First-principles data

isolated slab of 4 cation layers cleaved from bulk rutile TiO2 (P42/mnm) along the (110) plane, (2×1) surface cell, 2 extra O in peroxide form per face per 38 Å² by LDA on r2SCAN+rVV10 geometries (remark: not checked against measurements) => γ_surf (mean of both faces, relative to the crystal and free O2 at 0 K) 1.08 J m⁻², E_ads per O bound as peroxide (vs. bare film + O2, negative if favorable) 0.375 eV, absolute value of the vacuum-level discontinuity across the film 0.00 eV
free-standing (010) slab of polar orthorhombic (Pca21) Hf0.5Zr0.5O2 with 6 cation layers, polar c axis, layer-by-layer Hf/Zr ordering, 2 adsorbed HCl per face per 27 Å² surface unit cell by HSE06 on r2SCAN+rVV10 geometries (remark: not checked against measurements) => γ_surf (mean of both faces, relative to the crystal and free HCl at 0 K) -0.17 J m⁻², ΔE vs. bulk m-phase (P21/c) and free HCl at 0 K 20.0 meV per cation, energy of the parent bulk crystal relative to the bulk monoclinic (P21/c) phase 66.5 meV per cation, E_ads per HCl on the clean slab (negative if exothermic) -1.655 eV